First-principles data

Q: What does DFT (r2SCAN) give for the Co$_\text{In}$ defect in bixbyite indium oxide in Ia$\bar{3}$, cubic (ground-state structure at each charge state q) (remark: not checked against measurements)?
A: The relaxation volume (charge 0) is -7.7 Å³.

Task: estimate the DD-r²SCAN result for the N$_\text{O}$ defect in monoclinic gallium oxide (ground-state structure at each charge state q) (remark: not checked against measurements).
Answer: relaxation volume (charge +1, Fermi level at the valence band top) 3.6 Å³, relaxation volume (charge +1, Fermi level at the conduction band bottom) 10.7 Å³, slope of the formation energy with tensile biaxial strain in the (001) plane (charge +1, Fermi level at the valence band top) -201 meV/% and slope of the formation energy with tensile strain under uniaxial stress along [100] (charge +1, Fermi level at the valence band top) -114 meV/%

Q: What does DFT (r2SCAN) give for an Al vacancy at the (111) unstable stacking fault along the 1/6[11$\bar{2}$] slip path in Al (aluminum) in Fm$\bar{3}$m, cubic?
A: The relaxation volume (far from the fault) is -3.7 Å³.

Task: estimate the hybrid DFT (HSE06) result for interstitial Ti in monoclinic ZrO2 in P21/c (in the lowest form on its migration path) (remark: not checked against measurements).
Answer: relaxation volume (charge +2, Fermi level at the valence band top) 6.9 Å³ and relaxation volume (charge +2, Fermi level at the conduction band bottom) 5.8 Å³

Task: estimate the DFT (PBEsol) result for the P$_\text{Si}$ defect in fluorite-type nickel disilicide (remark: not checked against measurements).
Answer: relaxation volume 1.1 Å³, slope of the formation energy with tensile biaxial strain in the (001) plane -6 meV/% and slope of the formation energy with tensile strain under uniaxial stress along [100] -2 meV/%

Q: What does DFT (r2SCAN) give for the Bi$_\text{Hf}$ defect in HfSiO$_4$ (hafnium silicate) in I4$_1$/amd, tetragonal (ground-state structure at each charge state q) (remark: not checked against measurements)?
A: The relaxation volume (charge +1, Fermi level at the valence band top) is 2.7 Å³, the relaxation volume (charge +1, Fermi level at the conduction band bottom) is 6.7 Å³, the slope of the formation energy with tensile biaxial strain in the (001) plane (charge +1, Fermi level at the valence band top) is -28 meV/% and the slope of the formation energy with tensile strain under uniaxial stress along [100] (charge +1, Fermi level at the valence band top) is -13 meV/%.

Q: What does DFT (PBEsol) give for the B$_\text{i}$ defect in zinc-blende SiGe (ordered phase of the alloy, lowest-energy point on the hopping path) (remark: a rival form or path lies close; not checked against measurements)?
A: The relaxation volume (charge +1, Fermi level at the valence band top) is 14.8 Å³ and the relaxation volume (charge +1, Fermi level at the conduction band bottom) is 11.7 Å³.

Q: What does DFT (PBEsol) give for the Ge$_\text{Pt}$ defect in Pt (platinum) (remark: this method missed its lab check)?
A: The relaxation volume is -0.4 Å³, the slope of the formation energy with tensile biaxial strain in the (111) plane is 5 meV/% and the slope of the formation energy with tensile strain under uniaxial stress along [100] is 1 meV/%.

Q: What does DFT (r2SCAN) give for the Al$_\text{i}$ defect in CuAl in C2/m, monoclinic (β = 125° cell, defect forces one Cu out of its lattice position)?
A: The relaxation volume (240-site supercell) is 15.1 Å³ and the distance from the defect atom to the nearest Cu atom is 2.49 Å.

Q: What does hybrid DFT (HSE06) give for the Os$_\text{Ga}$ defect in InGaZnO$_4$ (IGZO) in P2/m, monoclinic (ordered cations, ground-state configuration in each charge state) (remark: not checked against measurements)?
A: The relaxation volume (charge +2, Fermi level at the valence band top) is 10.2 Å³ and the relaxation volume (charge +2, Fermi level at the conduction band bottom) is 17.6 Å³.

Q: What does RPBE give for the (Ag$_\text{Mo}$ + V$_\text{Mo}$) complex in Mo (molybdenum) (most stable configuration on the diffusion path) (remark: the same calculation in PBEsol missed its lab check)?
A: The relaxation volume is -4.3 Å³.

Q: What does RPBE give for the H$_\text{i}$ defect in rock-salt titanium carbide (most stable configuration on the diffusion path) (remark: not checked against measurements)?
A: The relaxation volume is 2.8 Å³.

Task: estimate the r²SCAN (VASP) result for substitutional Sb on the Ge site at the (111) intrinsic stacking fault in Ge (germanium) in Fd$\bar{3}$m, cubic (0 charge state, its own carrier present, heavy-doping regime).
Answer: relaxation volume (far from the fault) 18.9 Å³

Task: estimate the DFT (r2SCAN) result for Al on Ti's site next to a vacancy of Ti in C54 TiSi2 in Fddd (in the lowest form on its migration path) (remark: a rival form or path lies close; not checked against measurements).
Answer: relaxation volume -2.2 Å³

Task: estimate the DFT (PBEsol) result for the (Ti$_\text{Au}$ + V$_\text{Au}$) complex in Au (gold) (most stable configuration on the diffusion path) (remark: this method missed its lab check).
Answer: relaxation volume -8.6 Å³

Task: estimate the DFT (r2SCAN) result for the (W$_\text{Hf}$ + V$_\text{Hf}$) complex in monoclinic hafnium oxide in P2$_1$/c, monoclinic (ground-state structure at each charge state q) (remark: not checked against measurements).
Answer: relaxation volume (charge -3, Fermi level at the valence band top) 3.4 Å³ and relaxation volume (charge -3, Fermi level at the conduction band bottom) 0.8 Å³

Task: estimate the DFT (PBEsol) result for interstitial Hf in α-quartz SiO2 in P3221 (in the lowest form on its migration path) (remark: depends on the cell's size; a rival form or path lies close; not checked against measurements).
Answer: relaxation volume (charge +4, Fermi level at the valence band top) -29.9 Å³ and relaxation volume (charge +4, Fermi level at the conduction band bottom) 20.1 Å³

Q: What does DFT (r2SCAN) give for the N$_\text{i}$ defect in Al$_3$Sc (scandium trialuminide) in Pm$\bar{3}$m, cubic?
A: The relaxation volume (216-site supercell) is 4.9 Å³, the distance from the defect atom to the nearest Al atom is 2.02 Å and the Bader charge of the N defect atom is -2.69 e.

Q: What does DFT (r2SCAN) give for the (Si$_\text{Ge}$ + V$_\text{Ge}$) complex in rutile germanium dioxide in P4$_2$/mnm, tetragonal (ground-state structure at each charge state q) (remark: not checked against measurements)?
A: The relaxation volume (charge -3, Fermi level at the valence band top) is 3.6 Å³ and the relaxation volume (charge -3, Fermi level at the conduction band bottom) is -21.1 Å³.

Q: What does DFT (r2SCAN) give for the Co$_\text{Si}$ defect in CoSi$_2$ (cobalt disilicide) in Fm$\bar{3}$m, cubic?
A: The relaxation volume (192-site supercell) is 0.2 Å³, the distance from the defect atom to the nearest Co atom is 2.27 Å, the Bader charge of the Co defect atom is 0.26 e and the local magnetic moment of the Co defect atom along the cell's is 1.69 μB.

Q: What does DFT (r2SCAN) give for Mn on Al's site in alpha-Al2O3 in R-3c (in its lowest form at each charge) (remark: not checked against measurements)?
A: The relaxation volume (charge 0) is 4.0 Å³.

Q: What does DFT (r2SCAN) give for C bound to the Ni vacancy in Ni$_3$Al (trinickel aluminide) in Pm$\bar{3}$m, cubic (C at a site neighboring 5 Ni) (remark: run without spin, though r2SCAN would give the crystal moments; rough, from a coarse k-mesh)?
A: The relaxation volume is 3.2 Å³.

Task: estimate the DFT (r2SCAN) result for the H$_\text{i}$ defect in ZrN (zirconium nitride) in Fm$\bar{3}$m, cubic (lowest-energy site, H coordinated by 4 Zr and 4 N) (remark: rough, from a coarse k-mesh).
Answer: relaxation volume 3.0 Å³

Q: What does DD-r²SCAN give for the (Ge$_\text{Ga}$ + F$_\text{i}$) complex in GaN (gallium nitride) (ground-state structure at each charge state q) (remark: the pair may not be bound; not checked against measurements)?
A: The relaxation volume (charge +2, Fermi level at the valence band top) is 11.3 Å³, the relaxation volume (charge +2, Fermi level at the conduction band bottom) is 23.4 Å³, the slope of the formation energy with tensile biaxial strain in the (001) plane (charge +2, Fermi level at the valence band top) is -144 meV/%, the slope of the formation energy with tensile strain under uniaxial stress along [100] (charge +2, Fermi level at the valence band top, minimum over orientations) is -61 meV/% and the slope of the formation energy with tensile strain under uniaxial stress along [100] (charge +2, Fermi level at the valence band top, maximum over orientations) is -34 meV/%.